compound, symmetry, system, method, result
bixbyite In2O3, Ia-3, "native oxygen interstitial, charge 0", DFT-r2SCAN, atoms-in-molecules (AIM) charge of one indium atom 2.8 Å from the defect's center 1.94 e; average Bader charge of 2 O atoms 2.9 Å from the defect center -1.28 e; atoms-in-molecules (AIM) charge of one oxygen atom 3.1 Å from the defect's center -1.29 e; average Bader charge of 2 In atoms 3.2 Å from the defect center 1.94 e; atoms-in-molecules (AIM) charge of one indium atom 3.3 Å from the defect's center 1.94 e; atoms-in-molecules (AIM) charge of one oxygen atom 3.6 Å from the defect's center -1.28 e
zinc-blende InP, F-43m, "S on P's site, charge +1, atom: In with 3 P at 2.54 Å and 1 S at 2.65 Å, 2.6 Å from the defect", DFT-r2SCAN, QTAIM atomic charge of In in the ground state 0.88 e; change in In Bader charge relative to the perfect crystal 0.06 e
InGaZnO4, P2/m, "substitutional phosphorus impurity at the oxygen site, Ga and Zn ordered in rows, charge -1, on the O site with 1 Zn at 1.98 Å and 3 In at 2.15 to 2.17 Å, atom: In with 5 O at 2.09 to 2.32 Å and 1 P at 2.39 Å, 2.4 Å from the defect", DFT-r2SCAN, QTAIM atomic charge of In in the ground state 1.68 e; change in In Bader charge relative to the perfect crystal -0.26 e
Si, Fd-3m, "In on Si's site at the intrinsic stacking fault on (111), charge -1", r2SCAN (VASP), "QTAIM charge of In in the site adjacent to the fault plane 0.2 e; distance from In on the site closest to the fault plane to its nearest Si neighbor 2.524 Å; off-site shift Δr(In) at the site closest to the fault 0.02 Å; net atomic charge of In from Bader analysis, far from the fault 0.2 e; shortest In–Si bond length far from the fault 2.511 Å; off-site shift Δr(In) at a site remote from the fault 0.00 Å"